Simulation summary

NaCa2ReN4 (#31) | r²SCAN | elastic constant (C44) 38.3 GPa | elastic constant (C55) 48.5 GPa | elastic constant (C66) 21.2 GPa
Sr4PdZn3 (#25) | r²SCAN | elastic constant (C11) 40.0 GPa | elastic constant (C12) 21.5 GPa | elastic constant (C13) 23.7 GPa | elastic constant (C22) 51.5 GPa | elastic constant (C23) 22.7 GPa | elastic constant (C33) 32.1 GPa
LiBa2Al(CN2)4 (#19) | r²SCAN | elastic constant (C44) 24.7 GPa | elastic constant (C55) 20.1 GPa | elastic constant (C66) 24.7 GPa
Rh3PdGa2 (#26) | r²SCAN | elastic constant (C11) 303 GPa | elastic constant (C12) 179 GPa | elastic constant (C13) 155 GPa | elastic constant (C22) 326 GPa | elastic constant (C23) 143 GPa | elastic constant (C33) 307 GPa
C12H6N2O4Pb (#31) | r2SCAN+rVV10 | elastic constant (C11) 185 GPa | elastic constant (C12) 36.7 GPa | elastic constant (C13) 35.3 GPa | elastic constant (C22) 24.3 GPa | elastic constant (C23) 18.0 GPa | elastic constant (C33) 36.0 GPa
Y3Mg3RhCuZn (#174) | r²SCAN | elastic constant (C11) 90.4 GPa | elastic constant (C12) 40.1 GPa | elastic constant (C13) 59.1 GPa | elastic constant (C33) 84.2 GPa | elastic constant (C44) 39.3 GPa
Y3CuGe3 (C2/m) | r²SCAN | elastic constant (C46) 3.3 GPa
ScAsS3 (#62) | r2SCAN+rVV10 | elastic constant (C11) 55.1 GPa | elastic constant (C12) 29.2 GPa | elastic constant (C13) 18.1 GPa | elastic constant (C22) 111 GPa | elastic constant (C23) 13.4 GPa | elastic constant (C33) 27.7 GPa